{"formula": "orthorhombic LaScO3", "sg": "Pnma", "xc": "an optimally tuned hybrid (PBE-based)", "tuned short-range Fock exchange fraction α [%]": 24.4, "Wannier function spread (tuning orbital) [Å²]": 1.44}
{"formula": "chalcopyrite CuAlTe2", "xc": "an optimally tuned hybrid (PBE-based)", "tuned short-range Fock exchange fraction α [%]": 25.9, "Wannier function spread (tuning orbital) [Å²]": 5.15}
{"formula": "chalcopyrite ZnGeP2", "sg": "I-42d", "xc": "an optimally tuned hybrid (PBE-based)", "tuned short-range Fock exchange fraction α [%]": 21.5, "Wannier function spread (tuning orbital) [Å²]": 3.05}
{"formula": "BaCuSF", "sg": "P4/nmm", "xc": "an optimally tuned hybrid (PBE-based)", "tuned short-range Fock exchange fraction α [%]": 24.9, "Wannier function spread (tuning orbital) [Å²]": 2.18}
{"formula": "MoSi2-type OsAl2", "xc": "an optimally tuned hybrid (PBE-based)", "tuned short-range Fock exchange fraction α [%]": 13.5, "Wannier function spread (tuning orbital) [Å²]": 2.67}